binary-encounter-Bethe (BEB) theory on Hartree-Fock orbitals with an ωB97M-V threshold run on gaseous GaMe2(hmds), name: (bis(trimethylsilyl)amido)dimethylgallium (remark: not checked against measurements) finished: electron-impact ionization rate coefficient (Maxwellian electrons, kT = 2 eV) = 7e-16 m³/s, electron-impact ionization rate coefficient (Maxwellian electrons, kT = 3 eV) = 5.8e-15 m³/s, electron-impact ionization rate coefficient (Maxwellian electrons, kT = 5 eV) = 4.1e-14 m³/s, electron-impact ionization rate coefficient (Maxwellian electrons, kT = 10 eV) = 2.2e-13 m³/s